Relaxed structures from a DFT study of CH3 adsorbed on Al-terminated RuAl(100) precovered with 1.9 dmbd per nm²

They can include metastable forms and reference structures, such as a clean host or a free molecule. Learned potentials proposed many of the starting structures, and made any amorphous part.

A slab (Al72C19H33Ru54), relaxed in rev-vdW-DF2 with the first 72 atoms held:
178
Lattice="12.6974 0 0 0 12.6974 0 0 0 25" pbc="T T F"
Al 0 0 6
Al 4.233 0 6
Al 8.465 0 6
Al 2.116 2.116 6
Al 6.349 2.116 6
Al 10.581 2.116 6
Al 0 4.233 6
Al 4.233 4.233 6
Al 8.465 4.233 6
Al 2.116 6.349 6
Al 6.349 6.349 6
Al 10.581 6.349 6
Al 0 8.465 6
Al 4.233 8.465 6
Al 8.465 8.465 6
Al 2.116 10.581 6
Al 6.349 10.581 6
Al 10.581 10.581 6
Ru 2.116 0 7.496
Ru 6.349 0 7.496
Ru 10.581 0 7.496
Ru 0 2.116 7.496
Ru 4.233 2.116 7.496
Ru 8.465 2.116 7.496
Ru 2.116 4.233 7.496
Ru 6.349 4.233 7.496
Ru 10.581 4.233 7.496
Ru 0 6.349 7.496
Ru 4.233 6.349 7.496
Ru 8.465 6.349 7.496
Ru 2.116 8.465 7.496
Ru 6.349 8.465 7.496
Ru 10.581 8.465 7.496
Ru 0 10.581 7.496
Ru 4.233 10.581 7.496
Ru 8.465 10.581 7.496
Al 0 0 8.993
Al 4.233 0 8.993
Al 8.465 0 8.993
Al 2.116 2.116 8.993
Al 6.349 2.116 8.993
Al 10.581 2.116 8.993
Al 0 4.233 8.993
Al 4.233 4.233 8.993
Al 8.465 4.233 8.993
Al 2.116 6.349 8.993
Al 6.349 6.349 8.993
Al 10.581 6.349 8.993
Al 0 8.465 8.993
Al 4.233 8.465 8.993
Al 8.465 8.465 8.993
Al 2.116 10.581 8.993
Al 6.349 10.581 8.993
Al 10.581 10.581 8.993
Ru 2.116 0 10.489
Ru 6.349 0 10.489
Ru 10.581 0 10.489
Ru 0 2.116 10.489
Ru 4.233 2.116 10.489
Ru 8.465 2.116 10.489
Ru 2.116 4.233 10.489
Ru 6.349 4.233 10.489
Ru 10.581 4.233 10.489
Ru 0 6.349 10.489
Ru 4.233 6.349 10.489
Ru 8.465 6.349 10.489
Ru 2.116 8.465 10.489
Ru 6.349 8.465 10.489
Ru 10.581 8.465 10.489
Ru 0 10.581 10.489
Ru 4.233 10.581 10.489
Ru 8.465 10.581 10.489
Al 4.227 12.687 11.942
Al 8.478 0.012 11.957
Al 12.689 0.001 11.97
Al 2.095 2.107 11.977
Al 6.362 2.122 11.97
Al 10.578 2.123 12.024
Al 4.235 4.247 11.962
Al 8.471 4.225 11.969
Al 12.687 4.237 11.973
Al 2.107 6.337 11.956
Al 6.347 6.348 11.962
Al 10.58 6.343 11.978
Al 4.255 8.449 11.973
Al 0.013 8.467 11.966
Al 8.471 8.464 11.975
Al 2.101 10.594 11.969
Al 6.348 10.576 11.951
Al 10.585 10.59 11.979
Ru 2.111 0.008 13.516
Ru 6.352 0.032 13.487
Ru 4.224 2.122 13.464
Ru 2.13 4.198 13.493
Ru 6.328 4.2 13.515
Ru 4.233 6.348 13.54
Ru 8.489 6.369 13.493
Ru 12.647 6.401 13.543
Ru 2.142 8.472 13.459
Ru 6.343 8.463 13.549
Ru 10.635 8.475 13.512
Ru 4.219 10.549 13.494
Ru 12.673 10.547 13.53
Ru 8.484 10.569 13.481
Ru 10.579 12.693 13.543
Ru 8.453 2.119 13.56
Ru 12.696 2.119 13.557
Ru 10.579 4.252 13.559
Al 2.092 6.338 14.7
Al 6.37 6.325 14.739
Al 6.354 10.606 14.713
Al 4.233 12.685 14.694
Al 0.015 4.263 14.754
Al 8.449 4.253 14.757
Al -0.001 12.672 14.758
Al 8.46 12.68 14.752
Al 4.221 4.202 14.879
Al 8.502 8.477 14.853
Al 2.115 10.566 14.858
Al 2.15 2.111 15.001
Al 6.279 2.114 15.014
Al 10.544 6.428 15.046
Al 0.118 8.499 15.032
Al 4.208 8.462 14.993
Al 10.552 10.54 15.014
Al 10.581 2.119 15.081
C 5.687 2.173 17.009
C 2.598 2.265 17.01
C 10.276 7 17.033
C 3.851 8.63 17.032
C 0.815 8.688 16.99
C 10.231 10.114 17.026
C 10.583 2.106 17.093
H 5.139 1.232 17.18
H 1.379 7.756 17.171
C 9.07 7.855 17.229
C 9.048 9.25 17.233
C 1.672 9.899 17.216
H 12.652 11.223 17.221
H 3.08 1.313 17.286
C 3.476 3.427 17.289
C 4.867 3.378 17.295
H 1.76 4.744 17.331
H 7.902 6.063 17.299
H 11.204 7.513 17.316
H 3.321 7.704 17.302
C 3.062 9.842 17.296
H 4.869 11.028 17.305
H 7.804 11.017 17.303
H 6.896 7.524 17.443
H 6.864 9.506 17.417
H 11.148 9.627 17.376
H 11.246 1.323 17.504
H 9.574 1.92 17.505
H 10.926 3.07 17.511
H 6.707 4.461 17.475
H 6.587 2.164 17.648
H 1.655 2.351 17.576
H 5.286 5.526 17.593
H 10.188 6.087 17.646
H 4.812 8.661 17.568
H 10.11 11.068 17.566
H 3.403 11.993 17.606
H 3.288 5.585 17.699
C 7.867 7.081 17.709
H 0.001 8.701 17.732
C 7.811 9.988 17.697
C 0.915 11.102 17.748
H 1.46 12.052 17.675
C 5.675 4.529 17.845
C 2.744 4.639 17.819
C 3.874 11.017 17.778
H 7.896 6.985 18.81
H 7.822 10.07 18.8
H 0.666 10.941 18.813
H 2.547 4.505 18.898
H 5.723 4.462 18.948
H 4.039 10.922 18.867

A slab (Al72C19H33Ru54), relaxed in rev-vdW-DF2 with the first 72 atoms held:
178
Lattice="12.6974 0 0 0 12.6974 0 0 0 25" pbc="T T F"
Al 0 0 6
Al 4.233 0 6
Al 8.465 0 6
Al 2.116 2.116 6
Al 6.349 2.116 6
Al 10.581 2.116 6
Al 0 4.233 6
Al 4.233 4.233 6
Al 8.465 4.233 6
Al 2.116 6.349 6
Al 6.349 6.349 6
Al 10.581 6.349 6
Al 0 8.465 6
Al 4.233 8.465 6
Al 8.465 8.465 6
Al 2.116 10.581 6
Al 6.349 10.581 6
Al 10.581 10.581 6
Ru 2.116 0 7.496
Ru 6.349 0 7.496
Ru 10.581 0 7.496
Ru 0 2.116 7.496
Ru 4.233 2.116 7.496
Ru 8.465 2.116 7.496
Ru 2.116 4.233 7.496
Ru 6.349 4.233 7.496
Ru 10.581 4.233 7.496
Ru 0 6.349 7.496
Ru 4.233 6.349 7.496
Ru 8.465 6.349 7.496
Ru 2.116 8.465 7.496
Ru 6.349 8.465 7.496
Ru 10.581 8.465 7.496
Ru 0 10.581 7.496
Ru 4.233 10.581 7.496
Ru 8.465 10.581 7.496
Al 0 0 8.993
Al 4.233 0 8.993
Al 8.465 0 8.993
Al 2.116 2.116 8.993
Al 6.349 2.116 8.993
Al 10.581 2.116 8.993
Al 0 4.233 8.993
Al 4.233 4.233 8.993
Al 8.465 4.233 8.993
Al 2.116 6.349 8.993
Al 6.349 6.349 8.993
Al 10.581 6.349 8.993
Al 0 8.465 8.993
Al 4.233 8.465 8.993
Al 8.465 8.465 8.993
Al 2.116 10.581 8.993
Al 6.349 10.581 8.993
Al 10.581 10.581 8.993
Ru 2.116 0 10.489
Ru 6.349 0 10.489
Ru 10.581 0 10.489
Ru 0 2.116 10.489
Ru 4.233 2.116 10.489
Ru 8.465 2.116 10.489
Ru 2.116 4.233 10.489
Ru 6.349 4.233 10.489
Ru 10.581 4.233 10.489
Ru 0 6.349 10.489
Ru 4.233 6.349 10.489
Ru 8.465 6.349 10.489
Ru 2.116 8.465 10.489
Ru 6.349 8.465 10.489
Ru 10.581 8.465 10.489
Ru 0 10.581 10.489
Ru 4.233 10.581 10.489
Ru 8.465 10.581 10.489
Al 8.475 0.007 11.949
Al 4.225 12.687 11.942
Al 12.694 0.007 11.973
Al 2.104 2.114 11.978
Al 6.355 2.122 11.96
Al 10.589 2.123 11.985
Al 4.218 4.247 11.976
Al 8.47 4.226 11.963
Al 12.694 4.238 11.994
Al 2.102 6.327 11.966
Al 6.345 6.345 11.961
Al 10.582 6.357 11.969
Al 4.254 8.45 11.971
Al 0.015 8.46 11.976
Al 8.47 8.466 11.974
Al 2.098 10.597 11.971
Al 6.349 10.574 11.95
Al 10.588 10.583 11.97
Ru 2.109 0.012 13.522
Ru 6.353 0.025 13.484
Ru 4.232 2.123 13.46
Ru 8.432 2.116 13.54
Ru 2.087 4.192 13.539
Ru 6.33 4.198 13.523
Ru 10.603 4.286 13.538
Ru 4.231 6.346 13.532
Ru 8.487 6.366 13.486
Ru 2.139 8.471 13.453
Ru 6.341 8.462 13.546
Ru 10.637 8.48 13.506
Ru 4.218 10.548 13.494
Ru 8.485 10.572 13.485
Ru 12.675 10.552 13.543
Ru 10.581 12.665 13.527
Ru 0.035 2.153 13.572
Ru 12.636 6.364 13.557
Al 10.581 2.124 14.737
Al 8.47 4.254 14.745
Al 2.087 6.337 14.705
Al 6.367 6.324 14.737
Al 6.352 10.603 14.714
Al 4.234 12.684 14.692
Al 8.496 8.478 14.845
Al 0.001 12.695 14.764
Al 8.459 12.678 14.75
Al 4.209 4.205 14.881
Al 2.114 10.563 14.861
Al 2.19 2.115 15.034
Al 6.28 2.101 14.999
Al 10.537 6.458 15.046
Al 0.121 8.474 15.028
Al 4.205 8.457 14.989
Al 10.558 10.523 15.017
Al 12.673 4.266 15.097
C 5.802 2.093 17.018
C 2.741 2.263 17.013
C 10.216 7.03 17.024
C 3.844 8.614 17.026
C 0.81 8.665 16.99
C 10.233 10.131 17.034
C 12.317 4.234 17.087
H 5.241 1.159 17.183
H 11.232 4.069 17.22
H 7.797 6.152 17.211
H 1.373 7.733 17.176
C 9.021 7.905 17.204
C 9.03 9.3 17.232
C 1.663 9.876 17.222
H 12.65 11.204 17.215
H 3.234 1.309 17.265
C 5.034 3.31 17.334
C 3.649 3.419 17.283
H 2.04 4.865 17.259
H 11.147 7.52 17.34
H 3.318 7.685 17.294
C 3.054 9.823 17.294
H 4.853 11.02 17.293
H 7.833 11.1 17.322
H 6.841 7.637 17.442
H 6.852 9.611 17.361
H 11.137 9.62 17.383
H 6.917 4.321 17.526
H 6.737 2.05 17.6
H 1.837 2.345 17.638
H 0.131 3.413 17.612
H 12.558 5.169 17.62
H 5.532 5.436 17.605
H 10.096 6.115 17.625
H 4.805 8.644 17.564
H 10.137 11.091 17.566
H 3.387 11.973 17.629
C 7.8 7.151 17.668
H 12.685 8.676 17.724
C 7.804 10.059 17.684
H 1.454 12.026 17.692
C 2.957 4.649 17.827
H 3.582 5.55 17.83
C 3.865 10.997 17.781
C 0.905 11.077 17.753
C 5.881 4.43 17.878
H 7.847 6.999 18.763
H 7.781 10.104 18.789
H 0.644 10.909 18.814
H 2.635 4.462 18.869
H 4.048 10.887 18.866
H 5.906 4.379 18.982

A slab (Al72C19H33Ru54), relaxed in rev-vdW-DF2 with the first 72 atoms held:
178
Lattice="12.6974 0 0 0 12.6974 0 0 0 25" pbc="T T F"
Al 0 0 6
Al 4.233 0 6
Al 8.465 0 6
Al 2.116 2.116 6
Al 6.349 2.116 6
Al 10.581 2.116 6
Al 0 4.233 6
Al 4.233 4.233 6
Al 8.465 4.233 6
Al 2.116 6.349 6
Al 6.349 6.349 6
Al 10.581 6.349 6
Al 0 8.465 6
Al 4.233 8.465 6
Al 8.465 8.465 6
Al 2.116 10.581 6
Al 6.349 10.581 6
Al 10.581 10.581 6
Ru 2.116 0 7.496
Ru 6.349 0 7.496
Ru 10.581 0 7.496
Ru 0 2.116 7.496
Ru 4.233 2.116 7.496
Ru 8.465 2.116 7.496
Ru 2.116 4.233 7.496
Ru 6.349 4.233 7.496
Ru 10.581 4.233 7.496
Ru 0 6.349 7.496
Ru 4.233 6.349 7.496
Ru 8.465 6.349 7.496
Ru 2.116 8.465 7.496
Ru 6.349 8.465 7.496
Ru 10.581 8.465 7.496
Ru 0 10.581 7.496
Ru 4.233 10.581 7.496
Ru 8.465 10.581 7.496
Al 0 0 8.993
Al 4.233 0 8.993
Al 8.465 0 8.993
Al 2.116 2.116 8.993
Al 6.349 2.116 8.993
Al 10.581 2.116 8.993
Al 0 4.233 8.993
Al 4.233 4.233 8.993
Al 8.465 4.233 8.993
Al 2.116 6.349 8.993
Al 6.349 6.349 8.993
Al 10.581 6.349 8.993
Al 0 8.465 8.993
Al 4.233 8.465 8.993
Al 8.465 8.465 8.993
Al 2.116 10.581 8.993
Al 6.349 10.581 8.993
Al 10.581 10.581 8.993
Ru 2.116 0 10.489
Ru 6.349 0 10.489
Ru 10.581 0 10.489
Ru 0 2.116 10.489
Ru 4.233 2.116 10.489
Ru 8.465 2.116 10.489
Ru 2.116 4.233 10.489
Ru 6.349 4.233 10.489
Ru 10.581 4.233 10.489
Ru 0 6.349 10.489
Ru 4.233 6.349 10.489
Ru 8.465 6.349 10.489
Ru 2.116 8.465 10.489
Ru 6.349 8.465 10.489
Ru 10.581 8.465 10.489
Ru 0 10.581 10.489
Ru 4.233 10.581 10.489
Ru 8.465 10.581 10.489
Al 8.465 0.003 11.963
Al 12.693 0 11.965
Al 2.099 2.121 11.976
Al 6.362 2.122 11.983
Al 10.583 2.122 12.005
Al 4.232 4.247 11.95
Al 8.468 4.216 11.953
Al 12.695 4.229 11.964
Al 2.116 6.336 11.98
Al 10.586 6.35 11.977
Al 6.345 6.353 11.975
Al 4.238 8.47 11.977
Al 8.465 8.472 11.975
Al 12.692 8.456 11.97
Al 2.12 10.591 11.95
Al 6.345 10.578 11.962
Al 10.581 10.583 11.961
Al 4.236 12.679 11.965
Ru 2.134 0.031 13.501
Ru 6.331 0.025 13.518
Ru 10.58 0.028 13.535
Ru 4.232 2.109 13.461
Ru 8.455 2.109 13.549
Ru 2.114 4.216 13.512
Ru 6.351 4.24 13.511
Ru 10.581 4.238 13.52
Ru 4.264 6.382 13.524
Ru 8.467 6.359 13.453
Ru 12.667 6.368 13.523
Ru 6.32 8.443 13.543
Ru 10.612 8.444 13.546
Ru 2.116 8.453 13.468
Ru 12.695 10.539 13.511
Ru 4.232 10.564 13.539
Ru 8.466 10.562 13.505
Ru 0.006 2.115 13.562
Al 4.236 4.244 14.705
Al 8.462 4.247 14.726
Al 2.112 10.586 14.715
Al 6.348 10.58 14.743
Al 0.019 12.673 14.747
Al -0.001 4.253 14.753
Al 2.121 6.348 14.836
Al 10.584 10.58 14.751
Al 8.448 12.683 14.759
Al 4.23 0.022 14.875
Al 8.466 8.434 14.852
Al 2.168 2.114 15.009
Al 6.288 2.131 15.006
Al 6.418 6.364 15.009
Al 10.513 6.362 15.011
Al 0.074 8.411 15.024
Al 4.16 8.433 15.025
Al 10.582 2.143 15.077
C 2.674 1.94 17.01
C 5.757 1.992 17.012
C 6.954 6.597 17.011
C 9.991 6.596 17.017
C 0.596 8.131 17.02
C 3.629 8.182 17.028
C 10.579 2.162 17.089
H 4.458 5.534 17.074
H 12.442 5.59 17.093
H 6.109 9.161 17.088
H 10.861 9.15 17.115
H 5.229 2.932 17.245
C 1.44 6.923 17.231
C 7.78 7.809 17.244
C 9.17 7.811 17.246
C 3.536 0.757 17.269
C 4.93 0.788 17.279
H 3.185 2.88 17.273
H 7.485 5.669 17.283
H 9.452 5.672 17.287
C 2.829 6.955 17.261
H 1.118 9.056 17.321
H 3.059 9.093 17.278
H 1.783 12.191 17.321
H 6.723 12.285 17.332
H 11.334 1.472 17.507
H 9.601 1.86 17.505
H 10.801 3.165 17.496
H 1.747 1.873 17.604
H 6.68 1.961 17.615
H 1.23 4.75 17.57
H 6.051 6.66 17.632
H 10.89 6.651 17.643
H 12.394 8.04 17.641
H 3.287 11.29 17.635
H 5.25 11.333 17.641
C 0.676 5.692 17.67
H 4.519 8.155 17.669
C 7.002 9.012 17.714
C 9.948 9.019 17.715
H 7.568 9.949 17.717
H 9.392 9.963 17.684
C 3.622 5.772 17.756
C 2.779 12.252 17.79
C 5.725 12.31 17.8
H 3.035 4.862 17.904
H 0.376 5.795 18.729
H 4.083 6.029 18.726
H 6.639 8.837 18.744
H 10.278 8.861 18.758
H 2.612 12.365 18.876
H 5.885 12.428 18.888
